Computed values

Ti2RuPtGa2 (P-6m2) by r2SCAN+SOC -> average volume per atom 14.8 A^3/atom
Be2ZnSSe2 (Cmc21) by hybrid DFT (HSE06) -> calculated minimum direct band gap 4.460 eV
BaAg2Si2 (I4/mmm) by PET-OMAD-S (machine-learned potential) (remark: without LO-TO splitting) -> maximum zone-center phonon frequency (no LO-TO splitting) 361 cm⁻¹
GaAlB2N4 (Cm), -1.6% biaxial strain in the (100) plane by DFT (r2SCAN) -> average volume per atom 8.1 A^3/atom
Tl2ZnF4 (I4/mmm) by EV93 -> harmonic mean of the directional hole effective masses 1.652 m_0
TaRh2 (Cmcm) by DFT-PBEsol -> average volume per atom 14.8 A^3/atom
MoP2 (C2/m), +1.5% biaxial strain in the (001) plane by PET-OMat-S (machine-learned potential) -> lowest Γ-point phonon frequency excluding acoustic modes (imaginary reported as negative) 166.2 cm⁻¹
LaPtP (I41md) by DFT-PBEsol (remark: without LO-TO splitting) -> maximum zone-center phonon frequency (no LO-TO splitting) 334 cm⁻¹